Computed values

Compound; Method; Result
Fm-3m CeO2 (110) covered by F-43m GaN (110); r2SCAN+rVV10; "work of interfacial separation 1.23 J m⁻²; shortest distance across the interface 1.89 Å; dipole potential step across the interface 2.01 eV"
Bi(0001) on N-ended TaN(11−21) (ε-TaN structure); r2SCAN+rVV10; "work of separation (WoS) 1.01 J m⁻²; work of adhesion (lesser of the work of separation and twice the metal surface energy) 0.622 J m⁻²; θc 0 degrees; interfacial spacing d 1.64 Å"
I-42d ZnSnP2 (110) covered by Fm-3m PbTe (110); r2SCAN+rVV10; "work of interfacial separation 0.672 J m⁻²; shortest distance across the interface 2.51 Å; dipole potential step across the interface -0.807 eV"
I4/mmm In(101) on I4/mmm Gd2BiO2(101), fit 3; r2SCAN+rVV10; "work of interfacial separation 0.918 J m⁻²; shortest distance across the interface 2.25 Å; contact potential difference 1.76 eV"
Pm-3m RbMnF3 (110) covered by F-43m TaRuSb (110), coincidence cell 2; r2SCAN+rVV10; "work of interfacial separation 1.40 J m⁻²; shortest distance across the interface 2.03 Å; dipole potential step across the interface 0.554 eV"
Fm-3m Au (100) covered by Pnma IrGe (001); r2SCAN+rVV10; "work of interfacial separation 2.39 J m⁻²; shortest distance across the interface 2.49 Å; contact potential difference -0.443 eV"
I41/amd ScPO4(100) on R-3m NaHoS2(0001); r2SCAN+rVV10; "work of interfacial separation 0.320 J m⁻²; shortest distance across the interface 2.35 Å; dipole potential step across the interface 0.530 eV"
I4/mmm SrGa4 (112) covered by Pm-3m CoAl (110), coincidence cell 2; r2SCAN+rVV10; "work of interfacial separation 2.20 J m⁻²; shortest distance across the interface 2.37 Å; contact potential difference 1.14 eV"